Computed values

Within r2SCAN meta-GGA, La₃FeC₄ [C2/m, monoclinic] is found to have a La 5d projected DOS at the Fermi level (states/eV per La atom) of 0.42, a La 4f projected DOS at the Fermi level (states/eV per La atom) of 0.068, a Fe 3d projected DOS at the Fermi level (states/eV per Fe atom) of 0.40 and a C 2p projected DOS at the Fermi level (states/eV per C atom) of 0.11. Within r2SCAN meta-GGA, Ta₄Nb₄Rh [I4/mmm, tetragonal] is found to have a Ta 5d projected DOS at the Fermi level (states/eV per Ta atom) of 0.69, a Nb 4d projected DOS at the Fermi level (states/eV per Nb atom) of 0.85 and a Rh 4d projected DOS at the Fermi level (states/eV per Rh atom) of 0.27. Within r2SCAN meta-GGA, Ag₅In₂ [Cccm, orthorhombic] is found to have an Ag 4d projected DOS at the Fermi level (states/eV per Ag atom) of 0.049, an In 5s projected DOS at the Fermi level (states/eV per In atom) of 0.11 and an In 5p projected DOS at the Fermi level (states/eV per In atom) of 0.55. Ag₃Ni₃PtO₈ [C2/m, monoclinic] was studied in r2SCAN+U, where its Ag 4d projected DOS at the Fermi level (states/eV per Ag atom) equals 0.15, its Ni 3d projected DOS at the Fermi level (states/eV per Ni atom) equals 0.24, its Pt 5d projected DOS at the Fermi level (states/eV per Pt atom) equals 0.14 and its O 2p projected DOS at the Fermi level (states/eV per O atom) equals 0.25. Zr₂PdPtCu₂Al₂ [P-4m2, tetragonal] was studied in r2SCAN meta-GGA, where its Zr 4d projected DOS at the Fermi level (states/eV per Zr atom) equals 0.71, its Pd 4d projected DOS at the Fermi level (states/eV per Pd atom) equals 0.14, its Pt 5d projected DOS at the Fermi level (states/eV per Pt atom) equals 0.24, its Cu 3d projected DOS at the Fermi level (states/eV per Cu atom) equals 0.16 and its Al 3p projected DOS at the Fermi level (states/eV per Al atom) equals 0.28. Within r2SCAN+rVV10, BaCdBi₂ [I4/mmm, tetragonal] is found to have a Ba 5d projected DOS at the Fermi level (states/eV per Ba atom) of 0.21, a Cd 4d projected DOS at the Fermi level (states/eV per Cd atom) of 0.002, a Bi 6s projected DOS at the Fermi level (states/eV per Bi atom) of 0.004 and a Bi 6p projected DOS at the Fermi level (states/eV per Bi atom) of 0.19. CaYPt2In4 [Amm2] was studied in r2SCAN meta-GGA, where its Ca 3d projected DOS at the Fermi level (states/eV per Ca atom) equals 0.32, its Y 4d projected DOS at the Fermi level (states/eV per Y atom) equals 0.74, its Pt 5d projected DOS at the Fermi level (states/eV per Pt atom) equals 0.17, its In 5s projected DOS at the Fermi level (states/eV per In atom) equals 0.047 and its In 5p projected DOS at the Fermi level (states/eV per In atom) equals 0.38. Within r2SCAN meta-GGA, BaMg2Ag2 [I4/mmm] is found to have a Ba 5d projected DOS at the Fermi level (states/eV per Ba atom) of 0.92 and an Ag 4d projected DOS at the Fermi level (states/eV per Ag atom) of 0.031. YScAl₂ [Fm-3m, cubic] was studied in r2SCAN meta-GGA, where its Y 4d projected DOS at the Fermi level (states/eV per Y atom) equals 0.36, its Sc 3d projected DOS at the Fermi level (states/eV per Sc atom) equals 0.49 and its Al 3p projected DOS at the Fermi level (states/eV per Al atom) equals 0.12. Within r2SCAN meta-GGA, LaAg₃Al₂ [P6/mmm, hexagonal] is found to have a La 5d projected DOS at the Fermi level (states/eV per La atom) of 1.17, a La 4f projected DOS at the Fermi level (states/eV per La atom) of 0.078, an Ag 4d projected DOS at the Fermi level (states/eV per Ag atom) of 0.064 and an Al 3p projected DOS at the Fermi level (states/eV per Al atom) of 0.52. Within r2SCAN meta-GGA, Ca4GaAl3 [Pmm2] is found to have a Ca 3d projected DOS at the Fermi level (states/eV per Ca atom) of 0.35, a Ga 4s projected DOS at the Fermi level (states/eV per Ga atom) of 0.022, a Ga 4p projected DOS at the Fermi level (states/eV per Ga atom) of 0.47 and an Al 3p projected DOS at the Fermi level (states/eV per Al atom) of 0.45. Within r2SCAN meta-GGA, Ba₃LaSn₂O₉ [P-3m1, trigonal] is found to have a Ba 5d projected DOS at the Fermi level (states/eV per Ba atom) of 0.035, a La 5d projected DOS at the Fermi level (states/eV per La atom) of 0.006, a La 4f projected DOS at the Fermi level (states/eV per La atom) of 0.024, a Sn 5s projected DOS at the Fermi level (states/eV per Sn atom) of 0.001, a Sn 5p projected DOS at the Fermi level (states/eV per Sn atom) of 0.004 and an O 2p projected DOS at the Fermi level (states/eV per O atom) of 0.80. YFeGa₅ [P4/mmm, tetragonal] was studied in r2SCAN meta-GGA, where its Y 4d projected DOS at the Fermi level (states/eV per Y atom) equals 0.29, its Fe 3d projected DOS at the Fermi level (states/eV per Fe atom) equals 0.49, its Ga 4s projected DOS at the Fermi level (states/eV per Ga atom) equals 0.028 and its Ga 4p projected DOS at the Fermi level (states/eV per Ga atom) equals 0.15. Within r2SCAN meta-GGA, SrCr2B6 [Immm] is found to have a Sr 4d projected DOS at the Fermi level (states/eV per Sr atom) of 0.15, a Cr 3d projected DOS at the Fermi level (states/eV per Cr atom) of 1.01 and a B 2p projected DOS at the Fermi level (states/eV per B atom) of 0.13. LaPd2O4 [I41/a] was studied in r2SCAN meta-GGA, where its La 5d projected DOS at the Fermi level (states/eV per La atom) equals 0.055, its La 4f projected DOS at the Fermi level (states/eV per La atom) equals 0.032, its Pd 4d projected DOS at the Fermi level (states/eV per Pd atom) equals 1.04 and its O 2p projected DOS at the Fermi level (states/eV per O atom) equals 0.35. Within r2SCAN meta-GGA, Sr₂Ni₅Zn₅ [Pmmm, orthorhombic] is found to have a Sr 4d projected DOS at the Fermi level (states/eV per Sr atom) of 0.37, a Ni 3d projected DOS at the Fermi level (states/eV per Ni atom) of 0.47 and a Zn 3d projected DOS at the Fermi level (states/eV per Zn atom) of 0.011. Fe₅Al [Cmmm, orthorhombic] was studied in r2SCAN meta-GGA, where its Fe 3d projected DOS at the Fermi level (states/eV per Fe atom) equals 0.65 and its Al 3p projected DOS at the Fermi level (states/eV per Al atom) equals 0.20. V₂Ni₃Pd₄ [C2/m, monoclinic] was studied in r2SCAN meta-GGA, where its V 3d projected DOS at the Fermi level (states/eV per V atom) equals 1.24, its Ni 3d projected DOS at the Fermi level (states/eV per Ni atom) equals 0.95 and its Pd 4d projected DOS at the Fermi level (states/eV per Pd atom) equals 0.30. VCo₂Ir [P4/mmm, tetragonal] was studied in r2SCAN meta-GGA, where its V 3d projected DOS at the Fermi level (states/eV per V atom) equals 0.31, its Co 3d projected DOS at the Fermi level (states/eV per Co atom) equals 0.89 and its Ir 5d projected DOS at the Fermi level (states/eV per Ir atom) equals 0.34. Within r2SCAN meta-GGA, Zr₄C₃N [Pm-3m, cubic] is found to have a Zr 4d projected DOS at the Fermi level (states/eV per Zr atom) of 0.22, a C 2p projected DOS at the Fermi level (states/eV per C atom) of 0.16 and a N 2p projected DOS at the Fermi level (states/eV per N atom) of 0.083. Within r2SCAN meta-GGA, EuAuIn [Pnma, orthorhombic] is found to have a Eu 5d projected DOS at the Fermi level (states/eV per Eu atom) of 0.44, a Eu 4f projected DOS at the Fermi level (states/eV per Eu atom) of 0.53, an Au 5d projected DOS at the Fermi level (states/eV per Au atom) of 0.062, an In 5s projected DOS at the Fermi level (states/eV per In atom) of 0.040 and an In 5p projected DOS at the Fermi level (states/eV per In atom) of 0.57. Ta5Co [Cmmm] was studied in r2SCAN meta-GGA, where its Ta 5d projected DOS at the Fermi level (states/eV per Ta atom) equals 0.85 and its Co 3d projected DOS at the Fermi level (states/eV per Co atom) equals 0.38. Ta₂RuPt₆ [C2/m, monoclinic] was studied in r2SCAN meta-GGA, where its Ta 5d projected DOS at the Fermi level (states/eV per Ta atom) equals 0.44, its Ru 4d projected DOS at the Fermi level (states/eV per Ru atom) equals 0.94 and its Pt 5d projected DOS at the Fermi level (states/eV per Pt atom) equals 0.41. Within r2SCAN meta-GGA, ScMn₄P₂ [P4₂/mnm, tetragonal] is found to have a Sc 3d projected DOS at the Fermi level (states/eV per Sc atom) of 0.51, a Mn 3d projected DOS at the Fermi level (states/eV per Mn atom) of 0.66 and a P 3p projected DOS at the Fermi level (states/eV per P atom) of 0.088.